Calculated properties

Task: estimate the r2SCAN result for tetragonal Sc3ZnAl2 (#123).
Answer: E_form -0.46 eV atom⁻¹

Task: estimate the r2SCAN result for tetragonal Ti2RuZn (#123).
Answer: density of states at the Fermi energy 0.34 per eV per atom

Q: What does r2SCAN+U give for rhombohedral SrNi(SO4)2 (#148)?
A: The T_C is 0.48 K, the MFA critical temperature T_c is 0.99 K, the T_CW is 0.99 K and the magnon band width is 0.39 meV.

Q: What does r2SCAN give for rock-salt GdN?
A: The first-neighbor distance r(Gd–N) is 2.49 Å.